- TlO(OH) in Pmn2$_{1}$: r2SCAN + spin-orbit coupling band gap E$_{g}$ including spin-orbit coupling (r2SCAN) 0.39 eV
- Cs$_{2}$ZrAs$_{2}$O$_{6}$ in P$\bar{3}$m1: r2SCAN + spin-orbit coupling band gap E$_{g}$ including spin-orbit coupling (r2SCAN) 3.51 eV
- LaCuTeS in P21/c: r2SCAN + spin-orbit coupling band gap E$_{g}$ including spin-orbit coupling (r2SCAN) 0.54 eV
- CaCuN in C2/c: r2SCAN + spin-orbit coupling band gap E$_{g}$ including spin-orbit coupling (r2SCAN) 0.74 eV